Simulation summary

Al(CH3)2Cp adsorbed on Al/Co-terminated CoAl(110)
functional: detailed balance with unit sticking on r²SCAN+rVV10//rev-vdW-DF2
remark: the same calculation in rev-vdW-DF2 missed its lab check on binding energies; some starts fell apart, so it may be short-lived; the slab's lower magnetic state isn't used
log10 of the rate constant for desorption in s⁻¹ at 200 °C: -5.5
log10 of the rate constant for desorption in s⁻¹ at 300 °C: -1.0
log10 of the rate constant for desorption in s⁻¹ at 400 °C: 2.2

cyclo[C(CH3)(SiH3)CHCHCHCH] adsorbed on Sc/Si-terminated ScSi(010) (axes c < a < b)
functional: detailed balance with unit sticking on RPBE//rev-vdW-DF2
remark: the same calculation in rev-vdW-DF2 missed its lab check on binding energies; the program warned about an electronic state
log10 of the rate constant for desorption in s⁻¹ at 200 °C: 10.4
log10 of the rate constant for desorption in s⁻¹ at 300 °C: 11.8
log10 of the rate constant for desorption in s⁻¹ at 400 °C: 12.8

Al(CH3CH(CH2)CH3)I2 adsorbed on Al-terminated θ-CuAl2(001)
functional: detailed balance with unit sticking on r²SCAN+rVV10//rev-vdW-DF2
remark: the same calculation in rev-vdW-DF2 missed its lab check on binding energies
log10 of the rate constant for desorption in s⁻¹ at 200 °C: -3.2
log10 of the rate constant for desorption in s⁻¹ at 300 °C: 0.5
log10 of the rate constant for desorption in s⁻¹ at 400 °C: 3.1

1,3-cyclohexadiene on the Mo(110) surface, chd: 1,3-cyclohexadiene
functional: detailed balance with unit sticking on rev-vdW-DF2
remark: this method missed its lab check on binding energies
log10 of the rate constant for desorption in s⁻¹ at 200 °C: -10.8
log10 of the rate constant for desorption in s⁻¹ at 300 °C: -5.8
log10 of the rate constant for desorption in s⁻¹ at 400 °C: -2.3

atomic Cl adsorbed on Si-terminated C54-TiSi2(111)
functional: detailed balance with unit sticking on optB88-vdW//rev-vdW-DF2
remark: the same calculation in rev-vdW-DF2 missed its lab check on binding energies
log10 of the rate constant for desorption in s⁻¹ at 200 °C: -20.1
log10 of the rate constant for desorption in s⁻¹ at 300 °C: -14.1
log10 of the rate constant for desorption in s⁻¹ at 400 °C: -10.0

CH$_{2}$NH on Si-terminated hexagonal MoSi$_{2}$(10-11)
functional: detailed balance with unit sticking on optB88-vdW//rev-vdW-DF2
remark: the same calculation in rev-vdW-DF2 missed its lab check on binding energies
log10 of the rate constant for desorption in s⁻¹ at 200 °C: -3.4
log10 of the rate constant for desorption in s⁻¹ at 300 °C: 0.4
log10 of the rate constant for desorption in s⁻¹ at 400 °C: 3.0

CO$_{2}$ on Rh(211)
functional: detailed balance with unit sticking on rev-vdW-DF2
remark: this method missed its lab check on binding energies
log10 of the rate constant for desorption in s⁻¹ at 200 °C: 9.3
log10 of the rate constant for desorption in s⁻¹ at 300 °C: 10.5
log10 of the rate constant for desorption in s⁻¹ at 400 °C: 11.4

SiF$_{3}$N(CH$_{3}$)$_{2}$/TaSi$_{2}$(10-12) (Si-terminated)
functional: detailed balance with unit sticking on optB88-vdW//rev-vdW-DF2
remark: the same calculation in rev-vdW-DF2 missed its lab check on binding energies
log10 of the rate constant for desorption in s⁻¹ at 200 °C: 11.0
log10 of the rate constant for desorption in s⁻¹ at 300 °C: 12.0
log10 of the rate constant for desorption in s⁻¹ at 400 °C: 12.7

Al/Ni-terminated NiAl(110) with adsorbed HCHO
functional: detailed balance with unit sticking on rev-vdW-DF2
remark: this method missed its lab check on binding energies
log10 of the rate constant for desorption in s⁻¹ at 200 °C: 5.3
log10 of the rate constant for desorption in s⁻¹ at 300 °C: 7.3
log10 of the rate constant for desorption in s⁻¹ at 400 °C: 8.8

NbCl$_{3}$/NbSi$_{2}$(10-12) (Si-terminated)
functional: detailed balance with unit sticking on r²SCAN+rVV10//rev-vdW-DF2
remark: the same calculation in rev-vdW-DF2 missed its lab check on binding energies; the surface itself rearranges
log10 of the rate constant for desorption in s⁻¹ at 200 °C: -26.7
log10 of the rate constant for desorption in s⁻¹ at 300 °C: -18.8
log10 of the rate constant for desorption in s⁻¹ at 400 °C: -13.2

AlH(CH$_{3}$)I on Al-terminated γ-TiAl(110)
functional: detailed balance with unit sticking on rev-vdW-DF2
remark: this method missed its lab check on binding energies; some starts fell apart, so it may be short-lived
log10 of the rate constant for desorption in s⁻¹ at 200 °C: -1.7
log10 of the rate constant for desorption in s⁻¹ at 300 °C: 1.6
log10 of the rate constant for desorption in s⁻¹ at 400 °C: 4.0

RuO$_{3}$/RuAl(100) (Al-terminated)
functional: detailed balance with unit sticking on rev-vdW-DF2
remark: this method missed its lab check on binding energies
log10 of the rate constant for desorption in s⁻¹ at 200 °C: -50.6
log10 of the rate constant for desorption in s⁻¹ at 300 °C: -38.6
log10 of the rate constant for desorption in s⁻¹ at 400 °C: -30.1